Computed values

compound, space group, case, theory, result
LaPt5, "P6/mmm, hexagonal", (0001)-plane biaxial strain: -3%, DFT-PBEsol, energy relative to the unstrained structure 41.86 meV/atom; mean in-plane stress (negative in compression) -12.60 GPa
thortveitite-type scandium disilicate, -, (001)-plane biaxial strain: -1%, DFT-PBEsol, energy relative to the unstrained structure 1.879 meV/atom; mean in-plane stress (negative in compression) -2.393 GPa
BaCuGaP2, I-4m2, +1% uniaxial strain along [100], SevenNet-0 (machine-learned potential), energy relative to the unstrained structure 0.450 meV/atom; σ_uniaxial (tensile > 0) 0.668 GPa
L12 AgPt3, -, uniaxial [001] strain of -1.5%, EAM (force field), energy relative to the unstrained structure 1.412 meV/atom; σ_uniaxial (tensile > 0) -1.991 GPa
L10 AuAg, -, (100)-plane biaxial strain: -0.5%, EAM (force field), energy relative to the unstrained structure 0.505 meV/atom; mean in-plane stress (negative in compression) -0.969 GPa
Ga3P2As, "Cc, monoclinic", "-3% biaxial strain in (001), no Poisson relaxation", GFN1-xTB (tight binding), energy relative to the unstrained structure 21.82 meV/atom; mean in-plane stress (negative in compression) -5.525 GPa
Li2HfMoO6, "R3, rhombohedral", uniaxial [0001] strain of -0.5%, DFT-PBEsol, energy relative to the unstrained structure 0.196 meV/atom; σ_uniaxial (tensile > 0) -0.986 GPa
ordered Hf0.5Ti0.5O2, "I-4m2, tetragonal", uniaxial [001] strain of +2%, RPBE, energy relative to the unstrained structure 2.076 meV/atom; σ_uniaxial (tensile > 0) 2.357 GPa
TiSi2O6, "C222, orthorhombic", (100)-plane biaxial strain: -1.5%, rigid-ion Morse (force field), energy relative to the unstrained structure 3.756 meV/atom; mean in-plane stress (negative in compression) -2.582 GPa
selenium, "P3_121, trigonal", uniaxial [11-20] strain of +1%, PET-OMAD-S+D3(BJ) (machine-learned potential), energy relative to the unstrained structure -0.163 meV/atom; σ_uniaxial (tensile > 0) 0.115 GPa
Ti2TaNbN4, R3m, "+1.6% biaxial strain in the (0001) plane, other dimensions held", PET-OMAD-S (machine-learned potential), energy relative to the unstrained structure 9.106 meV/atom; mean in-plane stress (negative in compression) 8.791 GPa
TiMo3Co8, "P-4m2, tetragonal", (001)-plane biaxial strain: -1%, PET-OMat-S (machine-learned potential), energy relative to the unstrained structure 2.940 meV/atom; mean in-plane stress (negative in compression) -3.997 GPa